Computed values

rev-vdW-DF2 predicts that TiBi2AlO6 [R3] has an electronic density of states near the Fermi level (within about 0.2 eV) of 0.362 states/eV per atom.
GAM gives Al5Cu4Mn [P4/mmm] (-2.25% biaxial strain in the (100) plane, other dimensions held) (remark: doubtful) an electronic density of states near the Fermi level (within about 0.2 eV) of 0.337 states/eV per atom.